First-principles data

| formula | system | theory | result |
|---|---|---|---|
| second transition state of OH⁻-induced Ge-Ge bond cleavage in the Ge cluster model Ge(GeH$_3$)(OH)$_2$-GeH$_3$ in aqueous solution | 2 further explicit waters, etchant at 1 mol/L, associative path; at this point: Ge-Ge breaks | B3LYP-D4/C-PCM | Ge-Ge distance (bond to the leaving group) 3.375 Å; magnitude of the imaginary frequency 69 cm-1 |
| second intermediate in the aqueous cleavage of the Ge-Ge bond of Ge(OH)2F-GeH3 (a cluster model of germanium) by F⁻ | 3 further explicit waters, etchant at 1 mol/L, associative path; at this point: adduct | B3LYP-D4/C-PCM | Ge-Ge distance (bond to the leaving group) 2.462 Å |
| first intermediate in the aqueous cleavage of the Ge-Ge bond of Ge(OH)3-GeH3 (a cluster model of germanium) by water (helped by NH3) | 3 further explicit waters, etchant at 1 mol/L, associative path; at this point: adduct | B3LYP-D4/C-PCM | Ge-Ge distance (bond to the leaving group) 2.446 Å |
| intermediate in the aqueous oxidation of the Ge-Ge bond of Ge(OH)3-GeH3 (a cluster model of germanium) by H2O2 with NH3 | 3 further explicit waters, etchant at 1 mol/L, its parts already together, multistep oxidation; at this point: adduct | B3LYP-D4/C-PCM | Ge-Ge distance (bond to the leaving group) 2.448 Å |
| transition state in the aqueous cleavage of the Ge-Ge bond of GeH3-GeH3 (a cluster model of germanium) by acid hydrolysis with H3O⁺ | 3 further explicit waters, etchant at 1 mol/L, direct path with no adduct; at this point: Ge-O forms, Ge-Ge breaks and 2 H transfers | B3LYP-D4/C-PCM | Ge-Ge distance (bond to the leaving group) 2.974 Å; magnitude of the imaginary frequency 1324 cm-1; Ge-O distance (forming bond) 2.076 Å; angle between the forming bond and the bond to the leaving group 170 degrees |
| intermediate in the aqueous oxidation of the Ge-Ge bond of GeH-Ge at a corner of a ten-atom cage cut from germanium and capped with H, as on a (111) face (a cluster model of germanium) by HO2⁻ | 3 further explicit waters, etchant at 1 mol/L, multistep oxidation; at this point: with the bond whole | B3LYP-D4/C-PCM | Ge-Ge distance (bond to the leaving group) 2.585 Å |
| first intermediate in the aqueous cleavage of the Ge-Ge bond of GeH(OH)2-GeH3 (a cluster model of germanium) by OH⁻ with N(CH3)4⁺ | 3 further explicit waters, etchant at 1 mol/L, its parts already together, associative path; at this point: adduct | B3LYP-D4/C-PCM | Ge-Ge distance (bond to the leaving group) 2.450 Å |
| first transition state in the aqueous cleavage of the Ge-Ge bond of Ge(GeH3)(OH)2-GeH3 (a cluster model of germanium) by OH⁻ | 4 further explicit waters, etchant at 1 mol/L, associative path; at this point: Ge-O forms and H transfer | B3LYP-D4/C-PCM | Ge-Ge distance (bond to the leaving group) 2.437 Å; magnitude of the imaginary frequency 869 cm-1; Ge-O distance (forming bond) 2.813 Å; angle between the forming bond and the bond to the leaving group 75 degrees |
| first transition state in the aqueous oxidation of the Ge-Ge bond of GeH(OH)2-GeH3 (a cluster model of germanium) by H2O2 with F⁻ | 3 further explicit waters, etchant at 1 mol/L, its parts already together, multistep oxidation; at this point: Ge-O forms and 2 H transfers | B3LYP-D4/C-PCM | Ge-Ge distance (bond to the leaving group) 2.441 Å; magnitude of the imaginary frequency 285 cm-1; Ge-O distance (forming bond) 2.172 Å; angle between the forming bond and the bond to the leaving group 89 degrees |